Calculated properties

Within PBEsol, Ge3Te2Cl6 (space group P-3) is found to have a formation enthalpy of -0.64 eV/atom.
When Al2O3 (α, R-3c) is measured, the formation enthalpy is -1675.7 kJ/mol, or -3.4735 eV/atom. Al2O3 (space group Cmcm) was studied in r2SCAN, where its formation enthalpy equals -3.25 eV/atom.
Within r2SCAN, Li7I6Br (space group R3) is found to have a formation enthalpy of -1.44 eV/atom.
Nd3Th4N7 (space group R3) was studied in r2SCAN, where its formation enthalpy equals -1.72 eV/atom.
MgSnP2 (space group P-4m2) was studied in r2SCAN, where its formation enthalpy equals -0.40 eV/atom.
Within r²SCAN+rVV10, RbCu3Se2 (space group C2) is found to have a formation enthalpy of -0.51 eV/atom.
NaLiPdH6 (space group F-43m) was studied in r²SCAN+rVV10, where its formation enthalpy equals -0.15 eV/atom.
Within r2SCAN, Sn5Sb6 (space group P4/nmm) is found to have a formation enthalpy of 0.02 eV/atom.